{"formula": "gaseous SeH(SMe)", "case": "name: hydrido(methanethiolato)selenium", "xc": "CCSD(T)//ωB97X-D3(BJ)", "remark": "not checked against measurements", "ionization energy without geometry relaxation [eV]": 9.22, "IP_ad [eV]": 8.36, "adiabatic electron affinity (AEA) [eV]": 0.63, "anion VDE [eV]": 1.76}
{"formula": "amorphous In-Ga mixed oxide with a molar In-to-Ga ratio of 1:5", "case": "Ga atom (with a share of the trapped electrons; neighbours O at 1.91, 1.92 and 1.93 Å; nearest metal Ga at 2.46 Å; 1.52 Å from the defect) at an O vacancy (charge 0; the missing O was bonded to 3 Ga; nearest metals Ga at 1.5 Å, Ga at 1.6 Å, Ga at 2.2 Å, Ga at 3.5 Å and Ga at 3.9 Å)", "xc": "LAK ΔSCF on r2SCAN geometries", "remark": "not checked against measurements; a learned potential made the glass", "Ga 2p core-level shift (CLS) from the mean Ga binding energy in the pristine film [eV]": -0.64}
{"formula": "Ti-site-substituted BaTiO3 in the perovskite structure (1 Zr per 8 f.u.)", "case": "sp. gr. R3m, zero applied stress, pseudo-cubic basis with c ≥ b ≥ a", "xc": "DFT (PBEsol)", "remark": "the same calculation in r2SCAN+rVV10 missed its lab check; the cell is polar, so this may be a frozen ferroelectric's response", "frequency of the soft mode polarized along a [1/cm]": 152, "frequency of the b-polarised soft phonon [1/cm]": 152, "soft-mode frequency ω_s in the c direction [1/cm]": 152, "proportion of the ionic dielectric response along a arising from the soft phonon": 0.13, "fraction of the b-axis ionic permittivity due to the soft mode": 0.13, "fraction of the c-axis ionic permittivity due to the soft mode": 0.13}
{"formula": "gaseous VO2(OH)", "case": "name: hydroxodioxovanadium", "xc": "CCSD(T)//ωB97X-D3(BJ)", "remark": "not checked against measurements", "IP_ad [eV]": 10.77, "vertical first electron affinity [eV]": 1.92, "adiabatic electron affinity (AEA) [eV]": 2.34}
{"formula": "free-standing (101) slab of polar orthorhombic (Pca21) HfO2 with 8 cation layers", "case": "polar direction c, strained +3% along both in-plane directions, compensating ions added per 39 Å² cell: 1 OH⁻ on the positive side, 1 H⁺ on the negative side", "xc": "r2SCAN on r2SCAN+rVV10 geometries", "remark": "not checked against measurements", "surface formation energy (mean of both faces, relative to the equally strained crystal and free H2O at 0 K) [J/m²]": 1.31, "energy relative to the bulk monoclinic (P21/c) phase without strain and free H2O at 0 K [meV per cation]": 514.6, "energy of the equally strained parent crystal relative to the unstrained bulk monoclinic (P21/c) phase [meV per cation]": 118.9, "formation energy per pair of surface charges from the clean film and H2O (negative when energetically favoured) [eV]": -2.774}
{"formula": "single Ta adatom on the Co(0001) surface", "xc": "RPBE", "remark": "the same calculation in r2SCAN+rVV10 missed its lab check on barriers", "hopping diffusion barrier E_hop along the lowest-barrier direction [eV]": 0.279}
{"formula": "amorphous hydrogenated silicon carbide (a-SiC:H) containing 42 at.% hydrogen (Si40C44H60 model)", "case": "reaction Si-C + NH3 → Si-NH2 + H-C of one molecule with one Si-C bond, at one 1.91 Å bond picked for a low transition state and for a low product, with the attacked Si bonded to 1 H and 3 C, and the leaving C to 1 H and 3 Si at angles of 101°, 103° and 131° to the bond", "xc": "PBE0-D3(BJ) on r2SCAN+rVV10 geometries", "remark": "the same calculation in r2SCAN+rVV10 missed its lab check on reaction energies; the glass is a bond-switching model", "energy change on reaction, starting from the free gas and the gas-free glass (negative when favoured) [eV]": -1.10}
{"formula": "amorphous SiBCN with 8% H (modelled as Si28B24N54C8H10)", "case": "reaction Si-N + HF → Si-F + H-N of one molecule with one Si-N bond, at one 1.78 Å bond picked as typical, with the attacked Si bonded to 4 N, and the leaving N to 3 Si at angles of 111° and 122° to the bond", "xc": "PBE0-D3(BJ) on r2SCAN+rVV10 geometries", "remark": "the glass is a bond-switching model; this glass's gap and easiest reactions may be those of defects", "calculated Γ-point band gap of the cell before the molecule is introduced [eV]": 4.30, "calculated zone-center band gap of the supercell with the intact molecule next to the reaction site [eV]": 4.37, "calculated Γ-point band gap of the cell at the transition state [eV]": 4.32, "calculated Γ-point band gap of the product supercell [eV]": 4.29}
{"formula": "gas-phase silylation Cu(acac)2 + Si2H6 → Cu(SiH3)(acac) + SiH3OC(CH3)(CHC(CH3)(O))", "case": "acac: acetylacetonate", "xc": "PBE0-D3(BJ)//ωB97X-D3(BJ)", "remark": "not checked against measurements", "enthalpy barrier at 298 K with respect to the free reactants on the doublet potential energy surface [kJ/mol]": 115.5}
{"formula": "SiO2(0001) (α-quartz, 9.7 geminal SiOH/nm²)", "case": "etch step (*O)SiCl3 + HF(g) → *OH + SiCl3F(g) (HF breaking the last Si-O back bond; once the site has reacted with 1 HCl), 1.44 nm² supercell", "xc": "transition-state theory on HSE06-D3(BJ)//r2SCAN+rVV10", "remark": "r2SCAN+rVV10 missed its lab check on barriers; a higher saddle may lie on the way", "log10 of the elementary-step rate per free surface site in s⁻¹ from the gas at p = 1 Torr and T = 25 °C": -14.6, "log10 of the elementary-step rate per free surface site in s⁻¹ from the gas at p = 1 Torr and T = 250 °C": -7.4, "log10 of the elementary-step rate per free surface site in s⁻¹ from the gas at p = 1 Torr and T = 600 °C": -3.5, "base-10 logarithm of the first-order rate constant in s⁻¹ for reaction of the adsorbed reactant at 25 °C": -11.3, "base-10 logarithm of the first-order rate constant in s⁻¹ for reaction of the adsorbed reactant at 250 °C": -1.5, "base-10 logarithm of the first-order rate constant in s⁻¹ for reaction of the adsorbed reactant at 600 °C": 3.7}
{"formula": "alpha-Al2O3", "sg": "R-3c", "case": "germanium incorporated on the aluminum sublattice adjacent to an oxygen monovacancy, charge -2, spin 1/2, about C1 symmetry, nucleus: Al with 5 O at 1.78 to 2.19 Å, 2.36 Å from the atom with the most spin", "xc": "PBEsol on HSE06 geometries", "remark": "the isotropic part lacks core polarization", "isotropic ²⁷Al HFCC [MHz]": 105, "axial hyperfine coupling constant b of ²⁷Al with A∥ = a + 2b [MHz]": 5.76}
{"formula": "Al2O3/SiO2/Si(001) stack", "case": "interface 1, the upper (001) face of Si against SiO2", "xc": "HISS", "remark": "one small model of the interface; the same calculation in HSE06 missed its lab check", "VBO, Si relative to a-SiO2, E_v(Si) − E_v(a-SiO2) [eV]": 4.33, "conduction band offset (CBO) of amorphous SiO2 relative to Si, positive if the amorphous SiO2 CBM is higher [eV]": 2.81}